Computed values

Q: What does r2SCAN meta-GGA give for rhombohedral Ti2Se3 (space group No. 148)?
A: The calculated density is 4.93 g cm⁻³ and the cohesive energy is 4.66 eV per atom.

Q: What does r2SCAN meta-GGA give for rhombohedral Ti4Nb2Mn6In (space group No. 166)?
A: The calculated density is 6.65 g cm⁻³, the cohesive energy is 4.17 eV per atom and the electronic DOS g(EF) is 0.814 per eV per atom.

Task: estimate the r²SCAN+rVV10 result for tetragonal Ag10Cu8Mg2O15 (space group No. 88).
Answer: calculated density 6.75 g cm⁻³, signed distance to the hull of all other phases (positive above) 75 meV/atom, cohesive energy 3.90 eV per atom and electronic DOS g(EF) 0.00 per eV per atom

Task: estimate the r2SCAN meta-GGA result for orthorhombic Nb2MoO6 (space group No. 60).
Answer: calculated density 6.10 g cm⁻³, signed distance to the hull of all other phases (positive above) 26 meV/atom, cohesive energy 6.52 eV per atom and electronic DOS g(EF) 0.17 per eV per atom

Task: estimate the r²SCAN+U result for NiTiGeO5 (space group Cc).
Answer: calculated density 5.33 g cm⁻³

Task: estimate the r2SCAN meta-GGA result for Ac2MgTiO6 (space group R-3).
Answer: calculated density 8.14 g cm⁻³, signed distance to the hull of all other phases (positive above) -58 meV/atom and cohesive energy 6.61 eV per atom

Q: What does r²SCAN+rVV10 give for TbInZrS5 (space group C2/m)?
A: The calculated density is 5.01 g cm⁻³, the signed distance to the hull of all other phases (positive above) is 40 meV/atom and the electronic DOS g(EF) is 0.03 per eV per atom.

Q: What does r²SCAN+rVV10 give for triclinic BaTi2PdAs4 (space group No. 2)?
A: The calculated density is 6.26 g cm⁻³, the signed distance to the hull of all other phases (positive above) is 48 meV/atom, the cohesive energy is 4.56 eV per atom and the electronic DOS g(EF) is 0.36 per eV per atom.

Q: What does r2SCAN meta-GGA give for hexagonal Pd2Te (space group No. 189)?
A: The calculated density is 10.20 g cm⁻³, the signed distance to the hull of all other phases (positive above) is 126 meV/atom, the cohesive energy is 3.71 eV per atom and the electronic DOS g(EF) is 0.48 per eV per atom.

Task: estimate the r²SCAN+rVV10 result for triclinic Sc2GeS5 (space group No. 2).
Answer: calculated density 3.13 g cm⁻³, signed distance to the hull of all other phases (positive above) 58 meV/atom and cohesive energy 4.96 eV per atom

Task: estimate the r2SCAN meta-GGA result for trigonal Li3CaAgSeI4 (space group No. 156).
Answer: calculated density 3.95 g cm⁻³, signed distance to the hull of all other phases (positive above) 47 meV/atom and cohesive energy 3.04 eV per atom

Q: What does r2SCAN meta-GGA give for tetragonal HgMnS2 (space group No. 122)?
A: The calculated density is 5.64 g cm⁻³, the signed distance to the hull of all other phases (positive above) is 19 meV/atom and the cohesive energy is 3.06 eV per atom.

Task: estimate the r²SCAN+rVV10 result for YHfSnN3 (space group P21/m).
Answer: calculated density 7.43 g cm⁻³, signed distance to the hull of all other phases (positive above) 78 meV/atom and cohesive energy 6.19 eV per atom

Task: estimate the r2SCAN meta-GGA result for Ruddlesden-Popper Ba2ZrO4 (space group No. 139).
Answer: calculated density 6.02 g cm⁻³, signed distance to the hull of all other phases (positive above) -9 meV/atom and cohesive energy 6.40 eV per atom

Task: estimate the r2SCAN meta-GGA result for monoclinic MgZn2O3 (space group No. 4).
Answer: calculated density 4.76 g cm⁻³ and cohesive energy 4.24 eV per atom

Q: What does r2SCAN meta-GGA give for orthorhombic BaSnSb2S6 (space group No. 31)?
A: The calculated density is 4.58 g cm⁻³, the signed distance to the hull of all other phases (positive above) is 122 meV/atom and the cohesive energy is 3.53 eV per atom.

Task: estimate the r2SCAN meta-GGA result for Ga2Ge7 (space group P21/m).
Answer: calculated density 5.37 g cm⁻³, signed distance to the hull of all other phases (positive above) 40 meV/atom, cohesive energy 3.61 eV per atom and electronic DOS g(EF) 0.15 per eV per atom

Q: What does r2SCAN meta-GGA give for trigonal Co2Rh3 (space group No. 164)?
A: The calculated density is 11.00 g cm⁻³, the signed distance to the hull of all other phases (positive above) is 61 meV/atom, the cohesive energy is 5.11 eV per atom and the electronic DOS g(EF) is 0.91 per eV per atom.

Task: estimate the r2SCAN meta-GGA result for triclinic GaRuO3 (space group No. 2) (non-spin-polarized).
Answer: calculated density 7.13 g cm⁻³ and cohesive energy 4.96 eV per atom

In the lab, LiBH4 (Pnma) shows a density of 660 kg/m³ (298 K).
Task: estimate the r2SCAN meta-GGA result for LiBH4 (space group P-421m).
Answer: calculated density 0.70 g cm⁻³ and cohesive energy 3.21 eV per atom

Q: What does r2SCAN meta-GGA give for monoclinic AuAlTeO6 (space group No. 12) (non-spin-polarized)?
A: The calculated density is 6.61 g cm⁻³ and the cohesive energy is 4.23 eV per atom.

Q: What does r²SCAN+rVV10 give for La3GaP4 (space group Cmc21)?
A: The calculated density is 4.90 g cm⁻³, the signed distance to the hull of all other phases (positive above) is 52 meV/atom, the cohesive energy is 5.18 eV per atom and the electronic DOS g(EF) is 0.03 per eV per atom.

Q: What does r2SCAN meta-GGA give for monoclinic K3BaNb2As4 (space group No. 8)?
A: The calculated density is 3.89 g cm⁻³, the signed distance to the hull of all other phases (positive above) is 93 meV/atom and the cohesive energy is 3.64 eV per atom.

Task: estimate the r2SCAN meta-GGA result for rhombohedral HfNbFe3Cu (space group No. 160).
Answer: calculated density 10.00 g cm⁻³, signed distance to the hull of all other phases (positive above) 81 meV/atom, cohesive energy 5.17 eV per atom and electronic DOS g(EF) 0.69 per eV per atom

Q: What does r²SCAN+U give for orthorhombic ZnW2O6 (space group No. 31)?
A: The calculated density is 8.41 g cm⁻³ and the signed distance to the hull of all other phases (positive above) is 115 meV/atom.

Q: What does optB86b-vdW give for AcInTeSe (space group I-4m2)?
A: The calculated density is 6.44 g cm⁻³.

Task: estimate the r2SCAN meta-GGA result for monoclinic ZnTa2O5 (space group No. 14).
Answer: calculated density 8.26 g cm⁻³, signed distance to the hull of all other phases (positive above) 68 meV/atom, cohesive energy 6.58 eV per atom and electronic DOS g(EF) 0.22 per eV per atom

Task: estimate the r²SCAN+rVV10 result for Ag2ZnCoS3 (space group P63/mmc).
Answer: calculated density 6.10 g cm⁻³, signed distance to the hull of all other phases (positive above) 349 meV/atom, cohesive energy 3.34 eV per atom and electronic DOS g(EF) 0.25 per eV per atom

Q: What does r²SCAN+rVV10 give for monoclinic Bi4Se5 (space group No. 12)?
A: The calculated density is 7.54 g cm⁻³, the signed distance to the hull of all other phases (positive above) is 162 meV/atom, the cohesive energy is 2.88 eV per atom and the electronic DOS g(EF) is 0.18 per eV per atom.

Task: estimate the r2SCAN meta-GGA result for ScW2N5 (space group P-3).
Answer: calculated density 6.65 g cm⁻³, signed distance to the hull of all other phases (positive above) 85 meV/atom, cohesive energy 6.30 eV per atom and electronic DOS g(EF) 0.22 per eV per atom

Q: What does r2SCAN meta-GGA give for tetragonal Ag2MgO2 (space group No. 92)?
A: The calculated density is 6.34 g cm⁻³, the signed distance to the hull of all other phases (positive above) is 43 meV/atom and the cohesive energy is 3.86 eV per atom.

Task: estimate the r2SCAN meta-GGA result for rhombohedral Ba2LaBiNi2Ru2O12 (space group No. 148).
Answer: calculated density 7.52 g cm⁻³, signed distance to the hull of all other phases (positive above) 16 meV/atom and cohesive energy 5.28 eV per atom